Simulation summary

crystal & space group & theory & result \\
\hline
VCoPt & Cmcm & DFT-r2SCAN & average Bader volume per V atom 9.5 Å³; average Bader volume per Co atom 11.4 Å³; average Bader volume per Pt atom 18.6 Å³ \\
NiV2Te2O10 & P-1 & r²SCAN+U & magnitude of ms(Ni) with SOC 1.69 Bohr magnetons \\
rhombohedral potassium sodium neptunium iodide (KNa2NpI6) & R3 & r²SCAN+rVV10 & electron density-of-states effective mass 19 m₀; conduction-band effective DOS at 300 K 2.1e+21 cm⁻³; splitting between the lowest CB and the next like-spin CB 0.06 eV; exchange splitting between the conduction band minima of the two spin channels 0.81 eV; hole effective mass 11 m₀; mh* (DOS) 4.9 m₀ \\
monoclinic intermetallic Ca3Cu3Ga8 & C2/m & DFT-r2SCAN & g(EF) 0.28 per eV per atom \\
monoclinic potassium silver beryllium fluoride (KAgBe2F6) & C2/c & DFT-r2SCAN & electron density-of-states effective mass 0.86 m₀; conduction-band effective DOS at 300 K 2e+19 cm⁻³; spacing of the two lowest CBs 2.52 eV; hole effective mass 8.9 m₀; mh* (DOS) 17 m₀; effective DOS Nv (T = 300 K) 1.7e+21 cm⁻³ \\
tetragonal Cl4I2MnRb2 & I4/mmm & r²SCAN+U+rVV10 & ab-plane effective electron mass 1.5 m₀; effective mass of electrons along the crystallographic c axis 0.16 m₀ \\
ScZr3Mn8 & Cm & DFT-r2SCAN & elastic constant C46 -6.0 GPa \\
Ca2NCl & R-3m & DFT-HSE06 & calculated minimum direct band gap 3.51 eV; calculated Eg^SOC 3.51 eV \\
CsRbTlBr3 & P21/m & r²SCAN+rVV10 & average Bader volume per Cs atom 39.4 Å³; average Bader volume per Rb atom 29.3 Å³; average Bader volume per Tl atom 35.5 Å³; average Bader volume per Br atom 44.4 Å³ \\
MgSc5S6 & C2/m & DFT-r2SCAN & average Bader charge of Mg 1.71 e; average Bader charge of Sc 1.63 e; average Bader charge of S -1.64 e \\
Tl2FeCrF6 & I4/mmm & r²SCAN+U shifted to the HSE06 gap & calculated energy difference ΔE (absorption onset minus band gap) 0.61 eV; E_onset (direct absorption, α = 10/μm) 4.50 eV; absorption coefficient at 589 nm from direct transitions 0.00 per μm; ideal solar cell efficiency η (thickness L = 0.5 μm, direct absorption) 2.0 % \\
orthorhombic intermetallic Zr3FeZn2 & Cmmm & DFT-r2SCAN & average Bader charge of Zr 1.19 e; average Bader charge of Fe -1.35 e; average Bader charge of Zn -1.12 e \\